Simulation summary

DD-r²SCAN gives a pair made of a vacant gallium site and a sulfur-on-oxygen substitution in monoclinic gallium sesquioxide (on the Ga site with 4 O neighbours at a mean 1.84 Å and the O site with 3 Ga neighbours at a mean 1.87 Å, net spin 1 μB at charge +2 and 0 μB at charge +1, in a metastable form at charge +1) (remark: it has rearranged away from the named sites; one charge is never the lowest (negative U); the same atoms are lower as another defect; the host also self-traps holes; such values missed their lab check) a PL band width W(0 K) for hole capture by the +1 state of 0.55 eV.